Computed values

c-silicon, Nb in an interstitial position (Nbᵢ), charge +2, spin 3/2, about Td symmetry
functional: r2SCAN on HSE06 geometries
remark: sensitive to the k-mesh
summed spin population Σρ(Nb): 1.07 electrons
summed spin population Σρ(Si): 1.93 electrons